## Ba₄Ga₂O₇ in P2₁/c
r2SCAN results
density: 5.85 g/cm³
energy above competing phases: -41 meV/atom
cohesive energy: 5.25 eV/atom

## AlC₃Nb₄ MAX phase
r2SCAN results
density: 6.95 g/cm³
energy above competing phases: 11 meV/atom
cohesive energy: 7.16 eV/atom
states at Fermi level: 0.28 per eV per atom
expt.: density 6.98 g/cm³

## As₇Ge₄InRb₂ in Amm2
r2SCAN results
density: 4.58 g/cm³
energy above competing phases: 202 meV/atom
cohesive energy: 2.91 eV/atom
states at Fermi level: 0.40 per eV per atom

## GeMgO₆Te in P312
r2SCAN results
density: 5.47 g/cm³
energy above competing phases: -2 meV/atom
cohesive energy: 4.56 eV/atom

## F₆FeZr in P1̄
r2SCAN+U results
density: 3.49 g/cm³
energy above competing phases: 20 meV/atom

## Ag₁₆AlB₁₅Se₃₂ in I4̄
r2SCANh results
density: 5.96 g/cm³
energy above competing phases: 49 meV/atom

## Cu2ZnSiTeS3 in P1
r2SCAN+rVV10 results
density: 4.70 g/cm³
energy above competing phases: 46 meV/atom
cohesive energy: 3.83 eV/atom

## Pt2InSn in P63/mmc
r2SCAN results
density: 13.48 g/cm³
cohesive energy: 4.71 eV/atom
states at Fermi level: 0.227 per eV per atom

## YFe3Al2 in Cmmm
r2SCAN results
density: 5.37 g/cm³
energy above competing phases: 51 meV/atom
cohesive energy: 4.46 eV/atom
states at Fermi level: 0.53 per eV per atom

## CrF₄Rb in P4/mbm
r2SCAN+U results
density: 3.96 g/cm³
energy above competing phases: 1 meV/atom

## K3V5O14 in P31m
r2SCAN results
density: 3.02 g/cm³
energy above competing phases: -12 meV/atom
cohesive energy: 5.53 eV/atom

## N₃TaZn₂ in Pmc2₁
r2SCAN+rVV10 results
density: 7.70 g/cm³
energy above competing phases: 118 meV/atom
cohesive energy: 4.95 eV/atom

## O₁₄SnTi₃Y₄ in R3̄m
r2SCAN+U results
density: 5.30 g/cm³
energy above competing phases: 4 meV/atom

## Cu₂HgSe₃ in R3m
r2SCAN+rVV10 results
density: 6.93 g/cm³
energy above competing phases: 147 meV/atom
cohesive energy: 2.92 eV/atom
states at Fermi level: 0.32 per eV per atom

## ZnWO4 in P2/c
r2SCAN+U results
density: 7.91 g/cm³
energy above competing phases: -52 meV/atom
expt.: density 7.872 g/cm³ (sanmartinite (wolframite type), 298 K, X-ray density, X-ray diffraction)

## CdMgPt in P6₃/mmc
r2SCAN results
density: 10.53 g/cm³
energy above competing phases: 62 meV/atom
cohesive energy: 3.37 eV/atom
states at Fermi level: 0.30 per eV per atom

## CoGeLaN in P4/nmm
r2SCAN results
density: 6.49 g/cm³
energy above competing phases: 347 meV/atom
cohesive energy: 4.85 eV/atom
states at Fermi level: 0.47 per eV per atom

## Ag2MgSiSe4 in I-42m
r2SCAN results
density: 4.82 g/cm³
energy above competing phases: 39 meV/atom
cohesive energy: 3.38 eV/atom

## Hg2CdTe2S in Cmc21
r2SCAN+rVV10 results
density: 7.10 g/cm³
energy above competing phases: 56 meV/atom
cohesive energy: 2.13 eV/atom

## CuMo₁₇N₃₆ in R3m
r2SCAN results
density: 7.14 g/cm³
energy above competing phases: 130 meV/atom
cohesive energy: 5.32 eV/atom
states at Fermi level: 0.12 per eV per atom

## Hg₂NpO₄ in C2/c
r2SCAN+rVV10 results
density: 8.98 g/cm³
energy above competing phases: 80 meV/atom
cohesive energy: 4.31 eV/atom

## Br₂₄Cl₁₂Cs₁₂GaPb₁₁ in Cm
HSEsol results
density: 4.85 g/cm³
energy above competing phases: 32 meV/atom

## AgCu₂La₂ in Cmmm
LDA results
density: 7.98 g/cm³
states at Fermi level: 0.67 per eV per atom

## Ba₁₅Sn₈SrTe₂₄ in P1
HSEsol results
density: 5.45 g/cm³
energy above competing phases: 49 meV/atom